crystal & symmetry & theory & optical dielectric constant (real part, 633 nm) & dielectric loss factor ε″ at 633 nm wavelength \\
\hline
monoclinic As6TiY5 & C2/m & r2SCAN meta-GGA & 9.1 & 12 \\
rhombohedral Co3O8Te & R-3m & r2SCAN+U+rVV10 & 6.0 & 0.64 \\
orthorhombic MoTa7 & Cmmm & r2SCAN meta-GGA & -1.6 & 12 \\
Hf3Zr3TaN8 & R-3m & r2SCAN meta-GGA & -7.3 & 2.6 \\
hexagonal Al2PdRhTi2 & P-6m2 & r2SCAN meta-GGA & -6.5 & 23 \\
hexagonal AlBNi3 & P63/mmc & r2SCAN meta-GGA & -2.6 & 8.4 \\
hexagonal Al2Cu3Zr3 & P63/mcm & r2SCAN meta-GGA & 0.71 & 31 \\
AuGa2Te4 & P-42m & r2SCAN+rVV10 & 8.7 & 3.8 \\
tetragonal AlNSc2Y & P4/mmm & r2SCAN meta-GGA & 10 & 26 \\
pyrite-type N2Pd & - & r2SCAN meta-GGA & -8.0 & 10 \\
tetragonal AsCu4 & I4/m & r2SCAN meta-GGA & -9.4 & 21 \\
orthorhombic AgAl & Pmmn & r2SCAN meta-GGA & -18 & 28 \\
tetragonal Sc2YZr2 & P4/mbm & r2SCAN meta-GGA & -0.95 & 25 \\
tetragonal Al4FeNi3 & P4/mmm & r2SCAN meta-GGA & -3.1 & 12 \\
tetragonal Bi2Pd9Y & P4/mmm & r2SCAN meta-GGA & -1.4 & 31 \\
hexagonal Cu4Si2Ti3 & P-62m & r2SCAN meta-GGA & -0.55 & 27 \\